Calculated properties

When a neutral Ge-on-Se antisite (Ge<sub>Se</sub>) in ordered GeS<sub>0.4</sub>Se<sub>0.2</sub>Te<sub>0.4</sub> [P1] (50-atom supercell, referenced to the pure elements) is calculated with GGA-PBEsol (remark: doubtful), the ΔE<sub>f</sub> is 1.34 eV.

When the (100) face of AgNiO<sub>2</sub> (silver nickelate) [C2/m] (10.4 Å thin film) is calculated with r²SCAN, the largest single-site spin moment (m<sub>max</sub>) is 0.828 μ_B.

When MoPd<sub>12</sub>(001) [Im-3] (7.3 Å thin film) is calculated with HSE (remark: doubtful: it includes the strain energy of another functional's geometry), the E<sub>surf</sub> is 1.59 J/m2.

We ran HSE on ordered Zn<sub>0.5</sub>Hg<sub>0.5</sub>GePAs [P1] and found that its excess enthalpy over a mechanical mixture of Cc ZnGePAs and Cc HgGePAs is 3.926 meV atom⁻¹.

When YB<sub>2</sub>C [Pbam] is calculated with GGA-PBEsol, the mean atomic volume is 10.5 Å³/atom.

We ran GGA-PBEsol on CrB-type vanadium monoboride(100) [Cmcm] (9.0 Å thin film) and found that its workfunction is 4.20 eV.

When Rb2HOCl [P21/m] is calculated with HSE, the computed E<sub>gap</sub> is 5.13 eV.

When Ti<sub>2</sub>Ag(101) [I4/mmm] (8.4 Å thin film) is calculated with HSE, the workfunction is 3.37 eV.

We ran r²SCAN on the (100) surface of MgZn3O4 [I4/mmm] (4.3 Å film) and found that its electron affinity is 3.36 eV.

We ran PBEsol+SOC on TiAgIn [C2/m] and found that its magnetization M is 0.19 μB/atom.

When Mg<sub>3</sub>SiGe [Pmc2<sub>1</sub>] is calculated with DFT-LDA (remark: doubtful: it includes the strain energy of another functional's geometry), the excess enthalpy over a mechanical mixture of P4/mbm Mg<sub>3</sub>Si<sub>2</sub> and P4/mbm Mg<sub>3</sub>Ge<sub>2</sub> is 3.868 meV atom⁻¹.

We ran vdW-DF2 on Ti<sub>2</sub>WCu(110) [P4/mmm] (6.7 Å thin film) (remark: doubtful: it includes the strain energy of another functional's geometry) and found that its E<sub>surf</sub> is 1.95 J/m2.

When a neutral Te-on-Hg antisite (Te<sub>Hg</sub>) (site 3 of 3) in MgHg<sub>3</sub>Zn<sub>2</sub>Te<sub>6</sub> [P3m1] (36-atom supercell, referenced to the pure elements) is calculated with r²SCAN (remark: doubtful: it includes the strain energy of another functional's geometry), the ΔE<sub>f</sub> is 1.83 eV.

When Zr<sub>3</sub>FeCu(100) [C2/m] (15.7 Å thin film) is calculated with r²SCAN, the E<sub>surf</sub> is 1.78 J/m2.

When Zr<sub>2</sub>TiN(010) [Immm] (4.1 Å thin film) is calculated with r²SCAN, the average distance from each atom to its closest neighbor is 2.179 Å, the slab thickness between the outermost nuclei is 2.510 Å and the minimum interatomic distance is 2.098 Å.

When Hf<sub>3</sub>Ru<sub>3</sub>Ge<sub>2</sub>Si [P-62m] is calculated with HSE, the mean atomic volume is 15.8 Å³/atom.